Simulation summary

We ran rev-vdW-DF2 on Zn in place of one Si atom 4.4 Å below the Si-terminated tetragonal MoSi2(112) surface and found that its z(Zn) − z(top atoms of clean surface) is -4.33 Å, its off-site displacement of Zn is 0.04 Å, its distance between Zn and the closest Si atom is 2.59 Å, its distance between Zn and the closest Mo atom is 2.67 Å, its atoms-in-molecules (AIM) charge of zinc is 0.07 e and its Δr$_{max}$ (host atoms) is 0.12 Å.